Calculated properties

When Mo6C5 (C2/m) is calculated with PET-OMat-S (machine-learned potential), the V/N is 10.9 Å³ per atom. When LaH2F (P6/mmm) (-2% uniaxial strain along [11-20]) is calculated with PET-OMAD-S (machine-learned potential), the strain energy per atom is 1.836 meV per atom and the axial stress under uniaxial loading (tensile positive) is -1.679 GPa. When Zn4TeSSe2 (P3m1) (-2% biaxial strain in the (0001) plane) is calculated with DFT-r2SCAN, the harmonic average of the effective mass of holes over crystal directions is 0.319 m_0, the strain energy per atom is 7.825 meV per atom and the average in-plane normal stress (+ tensile, − compressive) is -2.712 GPa. When AlCuRbN2 (P-4m2) (-1% biaxial strain in the (001) plane) is calculated with MACE-MPA-0 (machine-learned potential), the strain energy per atom is 1.253 meV per atom and the average in-plane normal stress (+ tensile, − compressive) is -1.236 GPa. When Sn4PdAu3 (P2/m) (+1% uniaxial strain along [100]) is calculated with DFT-PBE, the longest Au–neighbour distance in the first coordination sphere is 2.975 Å and the ⟨ε_⊥⟩ is -0.331 %. When CuTaO3 (R-3c) is calculated with vdW-DF-C09, the E_f is -2.23 eV per atom. When rock salt germanium carbide (-3% biaxial strain in the (001) plane) is calculated with DFT-r2SCAN (remark: without LO-TO splitting), the maximum zone-center phonon frequency (no LO-TO splitting) is 331 cm-1. We ran PBE0 on Hf2CaBaO6 (Pmm2) (at 2 GPa) and found that its calculated E_gap is 6.11 eV. When WTa (Cmmm) (-3% uniaxial strain along [010]) is calculated with DFT-PBEsol, the DOS within ~0.2 eV of E_F is 0.716 states/eV per atom, the avg. Fermi velocity v_F is 6.637 10⁵ m/s, the strain energy per atom is 10.40 meV per atom and the axial stress under uniaxial loading (tensile positive) is -6.811 GPa. When Ge2SiN4 (Cc) (-1.5% biaxial strain in the (001) plane) is calculated with DFT-PBEsol, the longest N–neighbour distance in the first coordination sphere is 1.865 Å and the strain perpendicular to the (001) plane is 0.922 %. When a 2D slab of VHfS4 (+2% biaxial strain in its plane) is calculated with RPBE, the electron work function is 6.08 eV. When Ga4TeSeS2 (P3m1) (+1% biaxial strain in the (0001) plane) is calculated with rVV10, the calculated E_gap is 0.17 eV.